r²SCAN+rVV10 gives polar orthorhombic (Pca21) ZrO<sub>2</sub> with Sc on 6.25% of the cation sites and compensating vacancies on 1.56% of the O sites (zero pressure, single Zr<sub>30</sub>Sc<sub>2</sub>O<sub>63</sub> SQS realization, lowest switching path found with all atoms free to move independently, 32 f.u.) an average volume per cation in the transition-state structure of 33.83 Å3 and a theoretical E<sub>g</sub> (at the transition state) of 4.3 eV.